DFT results

1. Ag2SiSeTe2 (Cmc21), (010) surface, 3.7 Å film: r2SCAN E$_{vac}$ − E$_{CBM}$ 3.7 eV
2. Ti$_{3}$Rh$_{4}$Au (R$\bar{3}$m): r2SCAN electronic density of states near the Fermi level (within about 0.2 eV) 0.685 states/eV per atom